DFT results

compound & system & functional & remark & E$_{b}$ = E$_{slab}$ + E$_{atom}$ − E$_{slab}$+atom [eV] \\
\hline
isolated Ni atom on the clean (10$\bar{1}$0) surface of wurtzite-phase ZnO & not reacted with the substrate & HSE06+D3(BJ)//r2SCAN+rVV10 & the same calculation in r2SCAN+rVV10 missed its lab check; the intact adatom is only metastable & 2.06 \\
isolated W atom on 2×1-reconstructed Si(100) with each dimer atom capped by one Cl & reacted surface configurations included & rev-vdW-DF2 & the same calculation in r2SCAN+rVV10 missed its lab check; an atom lies within the surface; it reacts with the surface, and a lower structure may well be missing & 5.51 \\
single Sb adatom on the hydroxylated (0001) surface of α-Al$_{2}$O$_{3}$, 15.3 bridging OH groups per square nanometre & not reacted with the substrate & HSE06+D3(BJ)//r2SCAN+rVV10 & the same calculation in r2SCAN+rVV10 missed its lab check & 0.61 \\
lone tantalum adatom on otherwise adsorbate-free β-Si$_{3}$N$_{4}$(0001) & not reacted with the substrate & HSE06+D3(BJ)//r2SCAN+rVV10 & the same calculation in r2SCAN+rVV10 missed its lab check; the intact adatom is only metastable; the surface is metastable, as it has a lower form & 8.21 \\